Calculated properties

* Mo₂W₂Se₃Te₅ (Pm), bismuth replacing tellurium (site 3 of 5), 1 in 10: SevenNet-l3i5 (machine-learned potential) (remark: doubtful: it includes the strain energy of another functional's geometry) substitution energy 1.07 eV
* TiNbBa₂O₆ (P4/mmm), cesium replacing barium, 1 in 6: SevenNet-l3i5 (machine-learned potential) substitution energy 2.56 eV